DFT results

Formula	Space group	Functional	Result
K<sub>2</sub>CaCl<sub>4</sub>	No. 55	r2SCAN+rVV10	Bader volume averaged over K sites 20.6 Å³; Bader volume averaged over Ca sites 13.3 Å³; Bader volume averaged over Cl sites 34.9 Å³
K<sub>3</sub>Ce<sub>2</sub>DySe<sub>6</sub>	No. 12	r2SCAN+rVV10	Bader volume averaged over K sites 21.5 Å³; Bader volume averaged over Ce sites 21.4 Å³; Bader volume averaged over Dy sites 16.8 Å³; Bader volume averaged over Se sites 39.7 Å³
Co3Mn3Sn2O16	Cm	r2SCAN+U	Bader volume averaged over Co sites 6.7 Å³; Bader volume averaged over Mn sites 6.6 Å³; Bader volume averaged over Sn sites 10.2 Å³; Bader volume averaged over O sites 12.3 Å³
Mg2PtAl3	P63/mmc	r²SCAN	Bader volume averaged over Mg sites 6.3 Å³; Bader volume averaged over Pt sites 40.9 Å³; Bader volume averaged over Al sites 16.0 Å³
RbPuF<sub>4</sub>	No. 62	r2SCAN+U	Bader volume averaged over Rb sites 23.9 Å³; Bader volume averaged over Pu sites 17.4 Å³; Bader volume averaged over F sites 14.1 Å³
K2Mg2Ge2O7	P-31m	r²SCAN	Bader volume averaged over K sites 16.4 Å³; Bader volume averaged over Mg sites 4.7 Å³; Bader volume averaged over Ge sites 7.7 Å³; Bader volume averaged over O sites 14.4 Å³
L21 Ni<sub>2</sub>TaAl	-	r²SCAN	Bader volume averaged over Ni sites 15.6 Å³; Bader volume averaged over Ta sites 13.8 Å³; Bader volume averaged over Al sites 7.2 Å³
C<sub>17</sub>H<sub>12</sub>ClNO<sub>5</sub>	No. 2	r2SCAN+rVV10	Bader volume averaged over C sites 9.2 Å³; Bader volume averaged over H sites 6.3 Å³; Bader volume averaged over O sites 16.4 Å³; Bader volume averaged over N sites 10.8 Å³; Bader volume averaged over Cl sites 29.9 Å³
ScFeGe<sub>2</sub>	No. 55	r²SCAN	Bader volume averaged over Sc sites 11.0 Å³; Bader volume averaged over Fe sites 12.8 Å³; Bader volume averaged over Ge sites 19.5 Å³
Au<sub>5</sub>Zn<sub>3</sub>	No. 123	r²SCAN	Bader volume averaged over Au sites 19.2 Å³; Bader volume averaged over Zn sites 11.0 Å³
LiAcMgPt<sub>2</sub>	No. 119	r²SCAN	Bader volume averaged over Li sites 3.5 Å³; Bader volume averaged over Ac sites 24.5 Å³; Bader volume averaged over Mg sites 7.1 Å³; Bader volume averaged over Pt sites 35.3 Å³
Ca<sub>4</sub>MgAu	No. 216	r²SCAN	Bader volume averaged over Ca sites 20.5 Å³; Bader volume averaged over Mg sites 56.2 Å³; Bader volume averaged over Au sites 57.6 Å³
BaAg<sub>6</sub>Sb<sub>2</sub>	No. 123	r²SCAN	Bader volume averaged over Ba sites 29.1 Å³; Bader volume averaged over Ag sites 19.6 Å³; Bader volume averaged over Sb sites 32.4 Å³
SrZnGa<sub>2</sub>Ge	No. 44	r²SCAN	Bader volume averaged over Sr sites 19.2 Å³; Bader volume averaged over Zn sites 18.0 Å³; Bader volume averaged over Ga sites 20.5 Å³; Bader volume averaged over Ge sites 25.2 Å³
CaLaMnSnO<sub>6</sub>	No. 1	r2SCAN+U	Bader volume averaged over Ca sites 11.8 Å³; Bader volume averaged over La sites 17.5 Å³; Bader volume averaged over Mn sites 7.9 Å³; Bader volume averaged over Sn sites 9.6 Å³; Bader volume averaged over O sites 13.0 Å³
Zr<sub>2</sub>Sn<sub>3</sub>	No. 12	r²SCAN	Bader volume averaged over Zr sites 17.4 Å³; Bader volume averaged over Sn sites 26.9 Å³